First-principles data

1. Mo3Si deposited on Si(001), with Ge segregation: r2SCAN with HSE06 band edges (remark: this method failed its lab check) n-type SBH 0.60 eV, p-type SBH 0.52 eV
2. Pt(111)/LiF(001) interface: r2SCAN+rVV10 with HSE06 band edges n-type SBH 7.50 eV